DFT-HSE06 predicts that BaCdGa3 (space group I-4m2) has a volume of 24 Å³ per atom.